{"compound": "PrGa4", "space_group": "Imma, #74", "method": "r2SCAN meta-GGA", "shear modulus [GPa]": 38, "Young's modulus E [GPa]": 97}
{"compound": "Ba4PtO6", "space_group": "R-3c", "method": "r2SCAN meta-GGA", "shear modulus [GPa]": 39, "Young's modulus E [GPa]": 102}
{"compound": "Hf2GeSi3", "space_group": "C2221, #20", "method": "r2SCAN meta-GGA", "shear modulus [GPa]": 104, "Young's modulus E [GPa]": 248}
{"compound": "Sc4Ti3O12", "space_group": "P-1, #2", "method": "r2SCAN meta-GGA", "shear modulus [GPa]": 96, "Young's modulus E [GPa]": 250}
{"compound": "Ti5Tc3", "space_group": "P4/mmm, #123", "method": "r2SCAN meta-GGA", "shear modulus [GPa]": 64, "Young's modulus E [GPa]": 170}
{"compound": "Ag2HgCl5", "space_group": "C2/c, #15", "method": "r2SCAN+rVV10", "shear modulus [GPa]": 6, "Young's modulus E [GPa]": 16}
{"compound": "KMn3O6", "space_group": "C2/c", "method": "r2SCAN+U", "shear modulus [GPa]": 32, "Young's modulus E [GPa]": 82}
{"compound": "MgHgCd2S4", "space_group": "I-42m, #121", "method": "r2SCAN meta-GGA", "shear modulus [GPa]": 17, "Young's modulus E [GPa]": 47}
{"compound": "EuLu2O4", "space_group": "Pnma, #62", "method": "r2SCAN meta-GGA", "shear modulus [GPa]": 76, "Young's modulus E [GPa]": 192}
{"compound": "CdBe4Te5", "space_group": "I-4m2, #119", "method": "r2SCAN+rVV10", "shear modulus [GPa]": 32, "Young's modulus E [GPa]": 81}
{"compound": "DyAl2Si2", "space_group": "P-3m1, #164", "method": "r2SCAN meta-GGA", "shear modulus [GPa]": 47, "Young's modulus E [GPa]": 119}
{"compound": "Nb4SiC3", "space_group": "P63/mmc, #194", "method": "r2SCAN+rVV10", "shear modulus [GPa]": 138, "Young's modulus E [GPa]": 351}
{"compound": "CdIn4Sb4S", "space_group": "R3m, #160", "method": "r2SCAN+rVV10", "shear modulus [GPa]": 21, "Young's modulus E [GPa]": 55}
{"compound": "CaMnGe2O6", "space_group": "C2/c, #15", "method": "r2SCAN+U", "shear modulus [GPa]": 47, "Young's modulus E [GPa]": 123}
{"compound": "Y2ZrO5", "space_group": "P21/c, #14", "method": "r2SCAN meta-GGA", "shear modulus [GPa]": 78, "Young's modulus E [GPa]": 201}
{"compound": "o-yttrium manganite", "method": "r2SCAN meta-GGA", "shear modulus [GPa]": 80, "Young's modulus E [GPa]": 208}